Calculated properties

Task: estimate the DFT (LDA) result for RbLi2As [#225] (remark: doubtful).
Answer: effective mass of electrons 0.16 m₀

Task: estimate the DFT-PBEsol result for Ba4P2FBr [#10] (remark: doubtful).
Answer: effective mass of electrons 0.45 m₀

Task: estimate the DFT-PBEsol result for HfZrSn2S8 [C2/m].
Answer: effective mass of electrons 0.27 m₀

Q: What does r²SCAN+D3(BJ)-ATM give for Ca2HgO3 [#166]?
A: The effective mass of electrons is 0.78 m₀.

Q: What does mBEEF give for HgMg4Se2Te3 [#160]?
A: The effective mass of electrons is 0.15 m₀.

Q: What does r²SCAN+D4 give for Mg2CaI6 [#12] (remark: doubtful)?
A: The effective mass of electrons is 0.80 m₀.

Q: What does GLLB-SC give for CaHgF4 [#129] (2/2 SL)?
A: The effective mass of electrons is 0.73 m₀.

Q: What does DFT-r2SCAN give for Sr4O2I3Br [Cm]?
A: The effective mass of electrons is 0.54 m₀.

Q: What does DFT-r2SCAN give for Ga2Al5As5P2 [R3m]?
A: The effective mass of electrons is 0.21 m₀.

Task: estimate the DFT-PBEsol result for CaZrCl6 [#225] (remark: doubtful).
Answer: effective mass of electrons 1.07 m₀

Task: estimate the r²SCAN+D3(BJ) result for Na2SiSO6 [#146].
Answer: effective mass of electrons 0.64 m₀

Q: What does DFT-PBEsol give for Sr2CdO2Br2 [#12]?
A: The effective mass of electrons is 0.36 m₀.

Q: What does DFT-PBEsol give for Y4Te3SeS3 [#5]?
A: The effective mass of electrons is 0.35 m₀.

Q: What does DFT-HSE06 give for KLiZnTe2 [#119]?
A: The effective mass of electrons is 0.19 m₀.

Task: estimate the DFT-r2SCAN result for Li4SrAs2 [#166].
Answer: effective mass of electrons 0.41 m₀

Task: estimate the DFT-PBEsol result for NaNCO [R3m] (at 10 GPa).
Answer: effective mass of electrons 0.60 m₀

Q: What does DFT-r2SCAN give for ScAgO2 [P63/mmc]?
A: The effective mass of electrons is 0.59 m₀.

Q: What does DFT-PBEsol give for K2TlAsCl6 [#146]?
A: The effective mass of electrons is 0.51 m₀.

Task: estimate the DFT-PBEsol result for AuGaS2 [#121].
Answer: effective mass of electrons 1.13 m₀

Q: What does r²SCAN+SOC give for CsRbPbBrI3 [#44]?
A: The effective mass of electrons is 0.20 m₀.

Task: estimate the DFT (LDA) result for aluminium vanadate [#63].
Answer: effective mass of electrons 2.17 m₀

Q: What does LAK give for YSc4GaN6 [Pmmm] (remark: doubtful)?
A: The effective mass of electrons is 0.34 m₀.

Q: What does DFT-PBEsol give for CaTaNbO6 [#8]?
A: The effective mass of electrons is 1.42 m₀.

Task: estimate the r²SCAN+D3(BJ) result for SiWO5 [#15].
Answer: effective mass of electrons 1.05 m₀

Task: estimate the r²SCAN+rVV10 result for ScGaAl2N4 [#65].
Answer: effective mass of electrons 0.55 m₀

Task: estimate the LAK result for MgInBr2Cl [#123].
Answer: effective mass of electrons 0.35 m₀

Q: What does DFT-PBEsol give for Cs2MoOF5 [#107]?
A: The effective mass of electrons is 4.96 m₀.

Task: estimate the M11-L result for Rb2CaMgF6 [#225].
Answer: effective mass of electrons 0.50 m₀

Q: What does DFT (LDA) give for magnesium tungsten oxide [#88]?
A: The effective mass of electrons is 1.45 m₀.

Q: What does DFT-PBEsol give for Ca4PBiCl2 [P2/m]?
A: The effective mass of electrons is 0.30 m₀.

Task: estimate the DFT-PBEsol result for Cs3LaSc2S6 [#8] (remark: doubtful).
Answer: effective mass of electrons 0.67 m₀

Task: estimate the DFT-PBEsol result for CsNaSn2Cl6 [#146].
Answer: effective mass of electrons 1.12 m₀